SiO2 on (001) silicon, Si atom (bonded to 3 O at 1.60 to 1.62 Å and 1 Sb at 2.63 Å; bonded to the added Sb; 0.1 Å into the Si from the interface) at a Si dangling bond (backed by three Si, a model of the Pb1 centre) with Sb in place of the Si (charge 0; 0.3 Å into the Si from the interface) in a stack by HSE06 hybrid DFT (remark: one small model of the interface) -> intrinsic-atomic-orbital (IAO) charge of Si (ground state) 1.43 e
SiO2 on the {0001} faces of 4H-SiC, Si atom (bonded to 3 C at 1.83 to 1.88 Å and 1 N at 1.90 Å; bonded to the added N; 1.0 Å into the 4H-SiC from the interface at the Si face (0001) of 4H-SiC) at a C dangling bond (backed by three Si, a C adatom over a second-layer C) with N in place of the C (charge +2; 0.1 Å into the 4H-SiC from the interface at the Si face (0001) of 4H-SiC) in a stack by HSE06 hybrid DFT (remark: one small model of the interface) -> intrinsic-atomic-orbital (IAO) charge of Si (ground state) 1.20 e
Si4O5N2 on (001) silicon, Si atom (bonded to 1 H at 1.58 Å and 3 Si at 2.37 to 2.39 Å; bonded to the added H; 2.3 Å into the Si from the interface) at interstitial H (charge +1; 1.3 Å into the Si from the interface) in a stack by HSE06 hybrid DFT (remark: one small model of the interface) -> intrinsic-atomic-orbital (IAO) charge of Si (ground state) 0.16 e
SiO2/Si3N4, Si atom (bonded to 3 O at 1.59 to 1.83 Å and 1 N at 1.67 Å; 2.5 Å from the defect's centre; 1.2 Å into the amorphous SiO2 from the interface) at an O vacancy (charge +2; 0.2 Å into the amorphous SiO2 from the interface) in a stack by HSE06 hybrid DFT (remark: one small model of the interface; the defect has rebonded away from its first site) -> intrinsic-atomic-orbital (IAO) charge of Si (ground state) 1.75 e
Si3N4 on (111) silicon, Si atom (bonded to 3 N at 1.72 to 1.80 Å; 3.5 Å from the defect's centre; 4.0 Å into the amorphous Si3N4 from the other interface) at an N vacancy (charge 0; spin moment 1 μB; 4.2 Å into the amorphous Si3N4 from the interface) in a stack by HSE06 hybrid DFT (remark: one small model of the interface; atoms move off their sites) -> intrinsic-atomic-orbital (IAO) charge of Si (ground state) 1.11 e